Computed values

[rev-vdW-DF2] rhombohedral La₂SeF₂Cl₂ (space group R3̄m), ultrathin sheet, 1 layer: ionization potential = 6.85 eV
[HSE06] orthorhombic Ca₃CrN₃ (001) (space group Cmcm), 7.5 Å film: ionization potential = 3.39 eV
[r²SCAN] imiterite (Ag2HgS2) (space group P21/c), (100) surface, 11.6 Å film: ionization potential = 5.78 eV
[HSE06] hexagonal YAlCO (112̄0) (space group P6₃mc), 8.6 Å film: ionization potential = 3.77 eV
[r2SCAN+D3(BJ)] rhombohedral FrRuF₆ (112̄0) (space group R3̄m), 12.2 Å film: ionization potential = 8.18 eV
[rev-vdW-DF2] tetragonal BaAl₂S₄ (100) (space group P4/nbm), 15.3 Å film: ionization potential = 6.36 eV
[rVV10] rhombohedral La₂GeI₂ (space group R3̄m), ultrathin sheet, 2 layers: ionization potential = 4.95 eV
[r2SCAN+rVV10] monoclinic SrOsO₃ (001) (space group C2/m), 12.3 Å film: ionization potential = 4.29 eV
[PBEsol] tetragonal NiTaO₄ (110) (space group I4₁md), 4.6 Å film: ionization potential = 6.99 eV
[MS-PBEl] orthorhombic Mg₂GeO₄ (110) (space group Pbam), 8.9 Å film: ionization potential = 5.03 eV
[TASK] hexagonal LiSrP (112̄0) (space group P6₃/mmc), 6.5 Å film: ionization potential = 3.29 eV
[PBEsol] YHSe₂, neutral Y-site vacancy in a sheet, 32-atom cell (remark: doubtful): ionization potential = 4.95 eV
[LDA] monoclinic ZrPtSSe₃ (space group Cm), ultrathin sheet, 1 layer (remark: doubtful): ionization potential = 5.53 eV
[r²SCAN] monoclinic Pb₂Ti₃O₈ (110) (space group C2/m), 16.0 Å film: ionization potential = 5.45 eV
[HISS] monoclinic Rb₂CaZn₂Se₄ (010) (space group C2/m), 6.2 Å film: ionization potential = 4.26 eV
[r²SCAN] monoclinic ordered Cd₀.₄Zn₀.₆S (100) (space group C2), 13.2 Å film: ionization potential = 5.86 eV
[HISS] triclinic HMnCl₃ (space group P1̄), ultrathin sheet, 2 layers (remark: not the ground state): ionization potential = 8.08 eV
[r2SCAN+D3(BJ)] orthorhombic HgNO₃I (space group Pnma), ultrathin sheet, 2 layers: ionization potential = 6.85 eV
[vdW-DF-cx] Na4UO5 (space group I4/m), (001) surface, 9.2 Å film: ionization potential = 4.10 eV
[PBEsol] orthorhombic ordered Cs₀.₂Rb₀.₈Br (010) (space group Immm), 10.4 Å film: ionization potential = 5.81 eV
[r2SCAN+D3(BJ)] Zn2SiF8 (space group C2/m), (100) surface, 8.7 Å film: ionization potential = 8.80 eV
[PBEsol+D3] ordered InSe₀.₇₅S₀.₂₅, neutral In-site vacancy (site 8 of 8) in a sheet, 32-atom cell (remark: doubtful): ionization potential = 5.66 eV
[r2SCAN+D3(BJ)] monoclinic ordered WS₁.₅Te₀.₅ (space group P2/m), ultrathin sheet, 3 layers (remark: doubtful): ionization potential = 4.39 eV
[r2SCAN+D3(BJ)] monoclinic ordered W₀.₄Mo₀.₆Se₂ (space group Cm), ultrathin sheet, 1 layer: ionization potential = 5.46 eV
[HSE06+D3(BJ)] monoclinic ordered MoSe₁.₅Te₀.₅ (space group Pm), ultrathin sheet, 1 layer (remark: doubtful): ionization potential = 5.47 eV
[HSE06] LiBr, (112̄0)-cut slab, about 8 Å thick, with F for the outermost Br: ionization potential = 7.11 eV
[HSE06+D3(BJ)] monoclinic PtTe₂ (space group C2/m), ultrathin sheet, 1 layer (remark: doubtful: this k-mesh is coarse for a metal): ionization potential = 5.06 eV
[r²SCAN] monoclinic ordered PbSnSe₀.₅Te₁.₅ (010) (space group C2/m), 11.1 Å film: ionization potential = 4.42 eV
[HSEsol] hexagonal Al₃PAs₂ (101̄0) (space group P6₃mc), 3.4 Å film: ionization potential = 6.22 eV
[PBEsol] SnPt2O6, neutral Pt vacancy in a sheet, 27-atom cell (remark: doubtful): ionization potential = 7.48 eV
[TASK] α-HGaO₂ (010), 7.4 Å film: ionization potential = 6.82 eV
[LDA] rhombohedral SnSe₂ (space group R3̄m), ultrathin sheet, 1 layer: ionization potential = 6.24 eV